* Co2Pd2Ni3 in Imm2, (100) surface, 6.4 Å film: r²SCAN magnetic moment per atom 1.1 μB/atom
* CoNi4 in I4/m, #87: r2SCAN+rVV10 magnetic moment per atom 1.0 μB/atom
* RhNiAl2, (110)-oriented slab, approximately 12 Å thick, with Co on the outermost Al sites: PBEsol magnetic moment per atom 0.4 μB/atom
* CoTi2Se4(001) in C2/m, #12, film thickness 10.7 Å: r²SCAN magnetic moment per atom 0.4 μB/atom
* Pt3Ni5 in P4/mmm, (110) surface, 3.8 Å film: HSE06 magnetic moment per atom 0.8 μB/atom
* Mn6Fe5Ge in Cmmm, #65: optPBE-vdW magnetic moment per atom 1.4 μB/atom
* L12 CrNi3 in Pm-3m, #221: r2SCAN+rVV10 magnetic moment per atom 0.5 μB/atom
* FeNi4, (100) film, about 7 Å thick ({211} on the underlying cubic axes): PBEsol magnetic moment per atom 1.1 μB/atom
* Ti6V2FePt3N3 in C2/m: rMS-RPBEl magnetic moment per atom 0.3 μB/atom
* Fe5IrCo8 in Amm2, #38: r²SCAN magnetic moment per atom 2.1 μB/atom
* Ni12AlAgCu2 in P-1: N12 magnetic moment per atom 0.2 μB/atom
* Fe5Pt5Pd2, (100)-oriented slab, around 12 Å in thickness, indices relative to the ordered structure's axes, outermost Fe exchanged for Ni: r²SCAN magnetic moment per atom 1.3 μB/atom